Formula & Symmetry & System & Method & Remark & Result \\
\hline
cubic TaN(100) from a bare start, with 5.2 N per nm² substituted, each by 2 O & - & cell area 0.77 nm² & r²SCAN+rVV10 & a rebuilt layer, which a real surface needn't reach; the slab may be too thin; the starting surface has a lower form & mean Bader charge before the modification (surface Ta bonded to 2 O of the added atoms) 1.90 e; mean Bader charge after the modification (surface Ta bonded to 2 O of the added atoms) 2.05 e; mean length of the intact back bonds to N before the modification (surface Ta bonded to 2 O of the added atoms) 2.219 Å; mean length of the intact back bonds to N after the modification (surface Ta bonded to 2 O of the added atoms) 2.125 Å \\
shorted parallel-plate capacitor made of (0001)-oriented WZ Ga₀.₆₇Sc₀.₃₃N and (001)-oriented, rhodium-terminated RhAl electrodes & - & 8-cation-layer monodomain film, minority cations ordered in zigzag chains, sharp interfaces, CsCl-structure RhAl electrodes strained to the film lattice & r²SCAN+rVV10 & not checked against measurements & out-of-plane polarization in the film's middle as a share of the bulk's 98 % \\
clean (111) surface of aluminum & - & F atom (in F4W; bonded to W) of the adsorbed product of the step WF5* → WF4* + F* (earlier: WF6 dissociates at its bond to F), adsorbate coverage of 0.91 per nm² & RPBE ΔSCF on r²SCAN+rVV10 geometries & its lab check passed, but had no case like this; not fully relaxed in its magnetic state; may be in another magnetic state; the product may have lower forms & core-level F 1s binding energy (from the Fermi level, calibrated to one measured line) 684.42 eV \\
4H-SiC & P6₃mc, No. 186 & Oᵢ–Mg_{Si} pair, 4H polytype, charge +1, spin 1/2, on the quasi-cubic site of Si, about C1 symmetry, nucleus: Si with 4 C at 1.86 to 1.88 Å, 1.86 Å from the atom with the most spin, the lower in isotropic coupling's size of 2 such & HSE & - & net spin on the atom (in its Voronoi cell) 0.002 electrons; net s spin on the atom (in its PAW sphere) -0.003 electrons; net p spin on the atom (in its PAW sphere) -0.007 electrons; net d spin on the atom (in its PAW sphere) 0.009 electrons \\
chlorinated monoclinic HfO2(-111), with 2.3 terminal Cl and 6.9 bridging Cl per nm² & - & recoil ejection of O from the surface, kick along the outward normal to the O atom, which has 4 O-Hf bonds to the surface and lies 3.14 Å below the highest atom, 1.31 nm² cell at 0 K, one trajectory after a recoil of 13.65 eV & r²SCAN molecular dynamics & - & gain in potential energy (at 4.25 fs) 1.01 eV; gain in potential energy (at 8.78 fs) 3.17 eV; gain in potential energy (at 13.02 fs) 5.76 eV; gain in potential energy (at 19.13 fs) 8.16 eV; gain in potential energy (at 26.32 fs) 8.65 eV; gain in potential energy (at 32.56 fs) 8.98 eV \\
Ni substituting for Al at the Σ5 (310)[001] symmetric tilt grain boundary in θ-CuAl2 & - & one solute atom per 0.91 nm² & RPBE & not checked against measurements & Rice-Wang change in the work of separation per solute atom (negative if embrittling) (solute at its most stable site on either fracture surface) 0.33 eV \\
gaseous AsH2(NEtMe) & - & name: (ethylmethylamino)arsine & G0W0@ωB97X-D3(BJ)//ωB97X-D3(BJ) & - & binding energy of occupied level 7 (counted from the highest, with levels of like energy grouped) 14.1 eV; binding energy of occupied level 8 (counted from the highest, with levels of like energy grouped) 14.9 eV; binding energy of occupied level 9 (counted from the highest, with levels of like energy grouped) 15.8 eV; binding energy of occupied level 10 (counted from the highest, with levels of like energy grouped) 16.1 eV; binding energy of occupied level 11 (counted from the highest, with levels of like energy grouped) 18.7 eV \\
hydroxylated hexagonal La₂O₃(0001) surface with 10.0 OH/nm² & - & reaction OH* + MeOH → OMe* + H2O (surface group's replacement), surface supercell of 1.20 nm² & ωB97M-V//r²SCAN+rVV10 & not checked against measurements & adsorption energy before reaction (negative if bound) -1.03 eV; reaction energy (from the separated reactants to the separated products) -0.10 eV; reaction energy (from the separated reactants to the adsorbed products, before desorption) -0.42 eV; desorption energy of the gaseous product 0.33 eV \\
H-terminated Si(100)-(2×1) (one H per dimer atom) & - & band of the bend of SiH bonded to three Si (4 modes per cell) at the reacting site after the step Si-H* + Si(nPr)Cl3 → Si-Si(nPr)Cl2* + HCl, simulation cell of 1.2 nm² & r²SCAN+rVV10 & not checked against measurements; the product may have lower forms & infrared intensity (per cell, field normal to the surface) 0.3 km/mol \\
wurtzite AlN & - & Hᵢ–Ca_{Al} pair, charge 0, Cs symmetry, local vibrational mode: the 2nd highest of 3, a bend or wag of H across its bond to N & PBEsol at r²SCAN's lattice & - & harmonic wavenumber 1017 cm-1 \\
gaseous La(vinyl)3 & - & name: trivinyllanthanum & binary-encounter-Bethe (BEB) theory on Hartree-Fock orbitals with an ωB97M-V threshold & not checked against measurements & electron-impact ionization rate coefficient (Maxwellian electrons, kT = 2 eV) 9.8e-16 m³/s; electron-impact ionization rate coefficient (Maxwellian electrons, kT = 3 eV) 6.6e-15 m³/s; electron-impact ionization rate coefficient (Maxwellian electrons, kT = 5 eV) 3.6e-14 m³/s; electron-impact ionization rate coefficient (Maxwellian electrons, kT = 10 eV) 1.6e-13 m³/s \\
3-atom Fe nanocluster on a single-layer 1T-HfS₂ nanosheet & - & energetically best mounded or standing shape & r²SCAN+rVV10 & the heaped form may be barely stable, or a saddle & shortest Fe-Fe distance within the cluster 2.23 Å; shortest distance to a surface S atom 2.22 Å; net Bader charge on the cluster 0.99 e; net Hirshfeld spin moment on the cluster 8.8 μB; adhesion energy against the free cluster frozen in this shape (positive if bound) 3.66 eV \\
zinc-blende InAs & F-43m & Bi on As's site, neutral & GGA-PBEsol & the host's gap nearly or wholly closes in this functional & on-site force constant of Bi (in any direction) 8.5 eV/Å² \\
Cl diffusion along the coincidence interface of Mo(110) with Si-terminated 3C-SiC(111) & - & 6:5 supercell match, relative rotation 19.5°, with the strain (2.3% and 0.2%) applied to SiC & GGA-PBEsol & the same calculation in r2SCAN missed its lab check; an idealized interface & activation energy including any defect formation (along [-111]) 2.25 eV; activation energy including any defect formation (along [1-12]) 2.61 eV \\
vapor-phase conversion of WHF₅ and BH₃ into WH₂F₄ and BH₂F by exchange of ligands & - & - & ωB97M-V//ωB97X-D3(BJ) (ωB97X-V for some structures) & not checked against measurements & transition-state enthalpy at 298 K (relative to the separated reactants, singlet path, step 2 of 2) -53.8 kJ/mol \\
amorphous In-Ga-Zn oxide (In:Ga:Zn = 1:2:1) & - & In atom (neighbours O at 2.11, 2.12, 2.17, 2.24 and 2.44 Å; nearest metal Ga at 3.10 Å; 2.47 Å from the defect) at an O vacancy with one H 3.4 Å away (charge 0; as H on metal; the missing O was bonded to 1 In, 2 Ga and 1 Zn; the metals nearest to the vacant site are In at 1.8 Å, Zn at 2.0 Å, Ga at 2.5 Å, Ga at 3.2 Å and Ga at 3.3 Å) & r²SCAN & not checked against measurements; a learned potential made the glass; this method's Ga and In couplings were 30 to 70% too small in two measured radicals; the isotropic part lacks core polarization; this form is never the stable one in HSE06 & isotropic ¹¹⁵In hyperfine coupling 55.3 MHz; principal ¹¹⁵In hyperfine value (smallest in size) 53.8 MHz; principal ¹¹⁵In hyperfine value (middle in size) 54.0 MHz; principal ¹¹⁵In hyperfine value (largest in size) 57.9 MHz \\